Relaxed structures from a DFT study of interstitial H at the C core of the 90° Shockley partial in SiC (F-43m)

They can include metastable forms and reference structures, such as a clean host or a free molecule. Learned potentials proposed many of the starting structures, and made any amorphous part.

The defect in the dipole's cell (C288HSi288, charge +1), relaxed in r2SCAN:
577
Lattice="15.0888 -15.1411 0.0158 16.9147 15.1411 -0.0209 0 0 12.3218" pbc="T T T"
C 8.439 -7.89 0.012
C 13.822 -7.884 0.007
C 19.138 -7.866 0.007
Si 15.606 -7.255 0.008
Si 20.907 -7.248 0.007
C 15.638 -5.365 0.011
C 20.929 -5.376 0.014
Si 22.703 -4.78 0.028
Si 6.601 -4.703 0.008
Si 12.085 -4.721 0.004
Si 17.424 -4.735 0.012
C 22.756 -2.895 0.035
C 27.865 -2.923 0.001
C 6.527 -2.807 0.004
C 12.184 -2.826 0.006
C 17.514 -2.848 0.015
Si 2.882 -2.199 0.005
Si 14.022 -2.202 0.01
Si 19.303 -2.219 0.017
C 2.631 -0.309 0.023
C 14.27 -0.317 0.012
C 19.496 -0.33 0.016
Si 16.07 0.322 0.006
Si 21.298 0.284 0.014
Si 6.048 0.369 0.02
C 16.265 2.209 0.007
C 21.641 2.164 0.008
C 27.273 2.156 -0.005
C 11.062 2.344 -0.003
Si 18.068 2.843 0.008
Si 12.821 2.899 0.005
C 18.148 4.734 0.006
C 23.54 4.665 0.02
C 12.864 4.762 0.008
Si 25.345 5.319 -0.002
Si 9.344 5.394 -0.009
Si 14.629 5.377 0.005
Si 19.944 5.356 0.008
C 9.342 7.246 0
C 14.638 7.253 0.004
C 19.965 7.254 0.001
Si 11.109 7.851 0.019
Si 16.402 7.887 -0.002
Si 21.755 7.882 0.002
C 11.091 9.711 0.044
C 16.368 9.774 -0.01
C 21.733 9.786 -0.008
Si 12.838 10.351 0.001
Si 18.132 10.408 -0.012
Si 24.531 -2.332 0.149
Si 10.916 0.503 0.129
Si 23.522 2.731 0.057
C 25.051 -0.507 0.56
Si 8.795 0.513 1.183
C 26.595 -0.498 1.293
C 13.06 -12.935 1.537
Si 14.819 -12.293 1.544
C 14.741 -10.405 1.546
C 20.032 -10.364 1.533
Si 11.129 -9.808 1.547
Si 16.507 -9.768 1.547
C 11.128 -7.89 1.545
C 16.491 -7.883 1.548
C 21.777 -7.878 1.543
Si 12.927 -7.257 1.548
Si 18.261 -7.248 1.548
C 7.549 -5.303 1.545
Si 9.364 -4.67 1.51
C 9.404 -2.735 1.455
Si 26.973 -2.332 1.539
Si 11.325 -2.16 1.532
C 22.125 -0.378 1.516
Si 30.198 0.313 1.504
C 3.264 2.23 1.531
C 13.637 2.218 1.547
C 8.444 2.321 1.472
Si 26.267 2.723 1.539
Si 4.981 2.911 1.515
Si 15.418 2.851 1.55
Si 10.198 2.951 1.531
C 15.491 4.736 1.546
C 26.24 4.661 1.531
C 10.218 4.796 1.542
Si 6.696 5.409 1.512
Si 11.99 5.381 1.547
Si 17.272 5.369 1.545
C 22.666 7.247 1.544
C 17.29 7.259 1.54
Si 13.752 7.87 1.545
Si 19.071 7.89 1.539
C 13.723 9.745 1.543
C 19.044 9.787 1.531
Si 15.471 10.393 1.531
Si 20.823 10.426 1.531
C 15.386 12.278 1.516
Si 17.121 12.928 1.517
C 16.91 14.821 1.512
Si 23.548 -7.289 1.554
Si 7.543 -7.239 1.554
C 12.961 -5.355 1.55
C 18.289 -5.367 1.55
C 23.545 -5.443 1.562
Si 20.064 -4.75 1.554
Si 25.298 -4.839 1.618
Si 14.766 -4.733 1.552
C 20.139 -2.867 1.552
C 3.83 -2.815 1.55
C 14.863 -2.84 1.558
Si 21.914 -2.269 1.564
Si 5.612 -2.152 1.565
Si 16.676 -2.206 1.556
C 5.34 -0.261 1.61
C 11.727 -0.299 1.593
C 16.881 -0.318 1.559
Si 3.48 0.347 1.558
Si 13.484 0.332 1.566
Si 18.684 0.318 1.552
C 24.374 2.098 1.64
C 18.934 2.205 1.552
Si 20.772 2.82 1.557
C 20.835 4.718 1.552
Si 22.648 5.321 1.562
C 11.992 7.24 1.556
C 25.269 -2.996 1.697
Si 23.898 0.227 1.83
C 9.082 -0.278 2.914
Si 27.42 0.264 2.934
Si 8.592 -2.115 3.028
C 29.298 -0.337 2.994
C 27.249 2.162 3.047
Si 29.037 2.819 3.05
Si 7.578 2.956 3.02
C 7.579 4.805 3.048
Si 14.477 12.915 3.043
C 15.721 -12.925 3.083
Si 17.466 -12.281 3.089
C 12.052 -10.423 3.083
C 17.397 -10.4 3.087
Si 13.835 -9.782 3.085
Si 19.149 -9.755 3.083
C 8.44 -7.888 3.092
C 13.823 -7.887 3.086
C 19.133 -7.885 3.087
Si 15.607 -7.255 3.088
Si 20.896 -7.269 3.086
Si 10.235 -7.237 3.082
C 15.643 -5.366 3.09
C 20.904 -5.413 3.092
C 10.254 -5.306 3.072
Si 22.671 -4.843 3.096
Si 12.077 -4.709 3.09
Si 17.429 -4.734 3.091
Si 6.652 -4.647 3.09
C 22.675 -3.018 3.093
C 27.86 -2.907 3.084
C 12.154 -2.807 3.101
C 17.527 -2.846 3.092
C 6.648 -2.673 3.09
Si 2.875 -2.201 3.084
Si 14.012 -2.195 3.101
Si 19.318 -2.22 3.093
C 2.638 -0.308 3.084
C 14.265 -0.31 3.124
C 19.525 -0.331 3.083
Si 0.834 0.325 3.066
Si 16.073 0.326 3.109
Si 21.327 0.272 3.052
Si 10.857 0.354 3.102
C 11.009 2.239 3.067
C 16.269 2.213 3.092
C 21.647 2.16 3.109
C 5.825 2.35 3.068
Si 18.072 2.848 3.092
Si 12.786 2.857 3.083
C 12.845 4.733 3.086
C 18.151 4.74 3.087
C 23.543 4.677 3.121
Si 25.349 5.323 3.079
Si 9.343 5.405 3.078
Si 14.618 5.363 3.085
Si 19.95 5.363 3.089
C 14.632 7.242 3.084
C 9.34 7.255 3.086
C 19.974 7.267 3.081
Si 11.111 7.846 3.099
Si 16.398 7.882 3.08
Si 21.77 7.901 3.081
C 11.098 9.696 3.12
C 16.367 9.769 3.071
C 21.764 9.827 3.071
Si 12.835 10.355 3.084
Si 18.129 10.405 3.069
C 18.036 12.295 3.058
Si 24.36 -2.351 3.248
Si 6.002 0.506 3.199
Si 23.528 2.752 3.174
C 23.851 -0.517 3.696
Si 8.116 0.519 4.27
C 22.314 -0.499 4.423
C 26.761 -0.383 4.506
C 13.044 -12.939 4.611
Si 14.812 -12.299 4.621
C 14.737 -10.409 4.626
C 20.031 -10.361 4.632
Si 11.15 -9.783 4.624
Si 16.504 -9.771 4.627
C 11.14 -7.874 4.621
C 16.49 -7.885 4.628
C 21.779 -7.876 4.627
Si 18.26 -7.251 4.627
Si 23.548 -7.278 4.642
Si 7.543 -7.238 4.633
Si 12.935 -7.25 4.625
C 12.97 -5.352 4.625
C 18.288 -5.372 4.631
C 23.547 -5.425 4.648
C 7.549 -5.305 4.63
Si 20.063 -4.762 4.631
Si 9.362 -4.671 4.624
Si 14.774 -4.73 4.63
C 20.138 -2.888 4.633
C 3.816 -2.831 4.619
C 14.879 -2.84 4.633
C 9.398 -2.738 4.624
Si 21.912 -2.325 4.62
Si 26.972 -2.276 4.609
Si 5.583 -2.155 4.626
Si 16.694 -2.204 4.634
C 16.922 -0.317 4.638
Si 3.427 0.342 4.639
Si 18.733 0.318 4.628
Si 30.165 0.309 4.557
C 3.259 2.232 4.619
C 13.625 2.222 4.629
C 18.939 2.208 4.631
C 8.435 2.323 4.557
Si 20.768 2.822 4.632
Si 26.343 2.806 4.621
Si 4.979 2.916 4.622
Si 10.192 2.91 4.603
Si 15.414 2.851 4.629
C 15.488 4.736 4.627
C 20.835 4.722 4.631
C 26.281 4.71 4.613
C 10.213 4.771 4.614
Si 22.644 5.34 4.642
Si 6.698 5.408 4.599
Si 11.985 5.37 4.627
Si 17.27 5.368 4.626
C 11.991 7.23 4.634
C 17.289 7.257 4.621
C 22.663 7.258 4.625
Si 13.751 7.865 4.623
Si 19.07 7.887 4.62
C 13.725 9.738 4.617
C 19.041 9.781 4.61
Si 15.469 10.395 4.608
Si 20.818 10.418 4.61
C 15.382 12.284 4.589
Si 17.12 12.93 4.593
C 16.902 14.824 4.575
Si 25.308 -4.831 4.672
C 25.289 -2.981 4.712
Si 11.288 -2.161 4.656
C 5.187 -0.285 4.678
C 11.56 -0.272 4.7
Si 13.424 0.342 4.658
C 24.561 2.139 4.718
Si 25.014 0.253 4.893
C 7.825 -0.286 5.982
Si 27.583 0.26 6.048
C 27.863 -2.923 6.143
Si 8.321 -2.148 6.101
C 19.636 -0.334 6.127
C 29.377 -0.341 6.109
Si 21.525 0.266 6.082
C 21.689 2.163 6.146
C 27.275 2.155 6.147
C 5.873 2.259 6.147
Si 29.048 2.829 6.143
Si 7.584 2.943 6.109
C 7.578 4.795 6.134
Si 18.131 10.408 6.149
C 18.04 12.299 6.139
Si 14.484 12.905 6.128
C 15.714 -12.926 6.164
Si 17.46 -12.28 6.17
C 12.057 -10.415 6.165
C 17.397 -10.395 6.168
Si 13.838 -9.777 6.167
Si 19.148 -9.737 6.165
C 8.443 -7.883 6.173
C 13.825 -7.882 6.167
C 19.139 -7.865 6.168
Si 15.609 -7.252 6.169
Si 10.241 -7.244 6.162
Si 20.908 -7.247 6.168
C 15.646 -5.361 6.172
C 20.931 -5.374 6.174
C 10.27 -5.33 6.152
Si 22.704 -4.778 6.189
Si 6.601 -4.702 6.17
Si 12.088 -4.719 6.165
Si 17.435 -4.73 6.172
C 22.761 -2.893 6.192
C 6.527 -2.806 6.166
C 12.187 -2.824 6.167
C 17.54 -2.841 6.174
Si 2.882 -2.199 6.167
Si 14.027 -2.2 6.171
Si 19.343 -2.217 6.169
C 2.632 -0.309 6.184
C 14.275 -0.314 6.174
Si 0.819 0.324 6.154
Si 16.08 0.325 6.166
Si 6.048 0.369 6.183
C 16.268 2.213 6.169
C 11.06 2.345 6.159
Si 18.073 2.846 6.167
Si 23.547 2.764 6.204
Si 12.819 2.901 6.167
C 18.149 4.735 6.167
C 23.549 4.686 6.178
C 12.863 4.763 6.17
Si 25.353 5.33 6.157
Si 9.343 5.394 6.153
Si 14.627 5.379 6.167
Si 19.947 5.355 6.169
C 9.34 7.247 6.163
C 14.637 7.255 6.166
C 19.966 7.254 6.163
Si 11.11 7.845 6.174
Si 16.401 7.888 6.16
Si 21.755 7.884 6.164
C 11.094 9.699 6.189
C 16.368 9.775 6.151
C 21.733 9.788 6.154
Si 12.837 10.349 6.153
Si 24.54 -2.333 6.297
Si 10.915 0.505 6.291
C 25.087 -0.513 6.659
Si 8.793 0.513 7.347
C 26.614 -0.506 7.431
C 9.405 -2.735 7.616
C 8.444 2.322 7.634
C 13.058 -12.936 7.697
Si 14.817 -12.293 7.705
C 14.741 -10.405 7.707
C 20.032 -10.362 7.695
Si 11.133 -9.805 7.707
Si 16.507 -9.767 7.708
C 11.131 -7.888 7.705
C 16.494 -7.881 7.709
C 21.777 -7.874 7.705
Si 12.93 -7.255 7.709
Si 23.546 -7.282 7.718
Si 7.544 -7.238 7.716
Si 18.265 -7.244 7.71
C 12.965 -5.353 7.711
C 18.298 -5.362 7.712
C 23.545 -5.432 7.729
C 7.55 -5.302 7.706
Si 9.365 -4.669 7.671
Si 14.771 -4.73 7.712
Si 20.075 -4.74 7.716
C 20.164 -2.857 7.717
C 3.83 -2.815 7.712
C 14.873 -2.837 7.715
Si 26.984 -2.339 7.685
Si 5.611 -2.152 7.727
Si 11.326 -2.159 7.692
Si 16.692 -2.204 7.71
Si 21.948 -2.249 7.731
C 22.208 -0.362 7.702
C 16.921 -0.317 7.697
Si 3.479 0.348 7.72
Si 13.485 0.334 7.724
Si 18.749 0.313 7.676
Si 30.187 0.312 7.656
C 3.263 2.231 7.692
C 13.637 2.221 7.708
C 18.954 2.201 7.7
Si 26.276 2.729 7.693
Si 20.792 2.806 7.704
Si 4.981 2.912 7.677
Si 15.419 2.853 7.709
Si 10.197 2.952 7.694
C 15.491 4.737 7.707
C 20.844 4.71 7.706
C 26.247 4.666 7.69
C 10.217 4.797 7.704
Si 22.653 5.324 7.722
Si 6.696 5.412 7.674
Si 11.989 5.382 7.709
Si 17.272 5.37 7.706
C 11.991 7.241 7.716
C 22.667 7.249 7.706
C 17.29 7.26 7.702
Si 13.75 7.872 7.706
Si 19.071 7.89 7.7
C 13.72 9.748 7.701
C 19.043 9.787 7.693
Si 15.468 10.394 7.69
Si 20.822 10.426 7.692
C 15.381 12.28 7.673
Si 17.118 12.929 7.676
C 16.904 14.821 7.669
Si 25.309 -4.861 7.762
C 25.298 -3.037 7.816
C 5.34 -0.26 7.772
C 11.727 -0.298 7.753
C 24.392 2.121 7.779
Si 24.017 0.248 7.919
C 9.084 -0.279 9.075
Si 27.422 0.255 9.098
C 15.72 -12.925 9.244
C 12.051 -10.426 9.244
C 17.399 -10.397 9.248
Si 13.834 -9.783 9.246
Si 19.151 -9.751 9.245
C 13.823 -7.888 9.247
C 19.138 -7.878 9.249
Si 15.608 -7.255 9.249
Si 20.902 -7.256 9.248
Si 10.235 -7.237 9.243
C 10.254 -5.306 9.233
Si 12.078 -4.709 9.249
C 27.861 -2.905 9.245
Si 2.872 -2.201 9.245
Si 8.592 -2.115 9.189
C 2.634 -0.307 9.244
C 19.524 -0.33 9.233
C 29.301 -0.338 9.154
Si 0.829 0.325 9.225
Si 21.326 0.284 9.225
C 11.009 2.239 9.227
C 16.274 2.211 9.246
C 27.244 2.155 9.209
C 5.825 2.351 9.229
Si 18.079 2.842 9.243
Si 29.034 2.815 9.211
Si 12.786 2.858 9.243
Si 7.577 2.958 9.182
C 12.844 4.735 9.248
C 18.154 4.735 9.243
C 7.579 4.807 9.209
Si 25.351 5.321 9.239
Si 9.343 5.407 9.239
Si 14.618 5.364 9.246
Si 19.953 5.357 9.245
C 14.63 7.244 9.245
C 9.34 7.257 9.247
C 19.976 7.263 9.239
Si 16.397 7.883 9.24
Si 21.771 7.899 9.242
C 16.364 9.77 9.232
C 21.764 9.825 9.233
Si 12.834 10.356 9.246
Si 18.127 10.405 9.23
C 18.033 12.296 9.219
Si 14.478 12.915 9.203
Si 17.466 -12.28 9.25
C 8.441 -7.89 9.253
C 15.644 -5.365 9.25
C 20.916 -5.392 9.257
Si 22.684 -4.806 9.267
Si 17.431 -4.733 9.251
Si 6.652 -4.647 9.252
C 22.712 -2.951 9.28
C 12.156 -2.807 9.26
C 17.529 -2.846 9.251
C 6.648 -2.673 9.251
Si 14.015 -2.195 9.256
Si 19.322 -2.218 9.252
C 14.273 -0.31 9.275
Si 16.086 0.325 9.252
Si 10.858 0.353 9.262
C 21.654 2.163 9.271
Si 23.532 2.746 9.324
C 23.546 4.673 9.28
Si 11.112 7.847 9.262
C 11.098 9.696 9.282
Si 24.46 -2.377 9.357
Si 6.003 0.506 9.361
C 24.452 -0.544 9.519
Si 8.115 0.519 10.429
C 26.831 -0.386 10.715
Si 30.163 0.307 10.721
C 8.435 2.323 10.717
C 16.901 14.824 10.737
C 13.042 -12.941 10.774
Si 14.81 -12.3 10.783
C 14.736 -10.41 10.787
C 20.032 -10.359 10.793
Si 11.148 -9.788 10.785
Si 16.504 -9.772 10.788
C 11.137 -7.878 10.782
C 16.489 -7.887 10.79
C 21.781 -7.872 10.788
Si 12.933 -7.252 10.786
Si 18.258 -7.251 10.789
Si 23.55 -7.273 10.802
Si 7.542 -7.241 10.794
C 12.967 -5.355 10.785
C 18.284 -5.374 10.794
C 23.551 -5.418 10.811
C 7.548 -5.307 10.791
Si 20.055 -4.759 10.797
Si 25.314 -4.829 10.842
Si 9.362 -4.672 10.785
Si 14.77 -4.733 10.789
C 20.119 -2.891 10.803
C 3.814 -2.832 10.78
C 14.872 -2.843 10.791
C 9.398 -2.738 10.784
Si 21.883 -2.309 10.814
Si 26.991 -2.281 10.787
Si 5.582 -2.155 10.786
Si 11.289 -2.161 10.816
Si 16.684 -2.207 10.791
C 21.951 -0.459 10.794
C 5.184 -0.285 10.838
C 16.904 -0.321 10.79
H 23.014 -0.227 10.799
Si 3.425 0.342 10.799
Si 13.429 0.341 10.813
Si 18.702 0.316 10.783
C 3.258 2.232 10.779
C 13.628 2.22 10.788
C 18.933 2.204 10.789
Si 15.417 2.847 10.785
Si 20.761 2.822 10.796
Si 26.339 2.797 10.784
Si 4.979 2.917 10.782
Si 10.193 2.91 10.763
C 15.489 4.734 10.786
C 20.832 4.721 10.791
C 26.275 4.701 10.775
C 10.214 4.771 10.774
Si 22.643 5.331 10.803
Si 6.699 5.411 10.76
Si 11.984 5.373 10.79
Si 17.272 5.365 10.784
C 11.989 7.235 10.799
C 17.289 7.255 10.78
C 22.663 7.252 10.786
Si 13.751 7.867 10.786
Si 19.07 7.885 10.779
C 13.722 9.74 10.782
C 19.04 9.78 10.77
Si 15.468 10.396 10.77
Si 20.818 10.417 10.77
C 15.379 12.286 10.754
Si 17.118 12.931 10.755
C 25.303 -2.981 10.887
C 11.564 -0.273 10.859
C 24.546 2.115 10.88
Si 25.08 0.254 11.051
C 7.825 -0.286 12.141
Si 27.605 0.266 12.249
C 15.714 -12.926 12.325
Si 17.46 -12.28 12.33
C 12.055 -10.416 12.327
C 17.397 -10.395 12.329
Si 13.836 -9.779 12.329
Si 19.148 -9.738 12.326
Si 10.237 -7.249 12.323
C 10.268 -5.333 12.313
Si 8.321 -2.148 12.261
C 29.392 -0.341 12.288
Si 0.82 0.324 12.316
C 5.874 2.259 12.307
Si 29.048 2.83 12.307
Si 7.584 2.943 12.269
C 7.578 4.795 12.294
C 18.04 12.298 12.3
Si 14.487 12.905 12.299
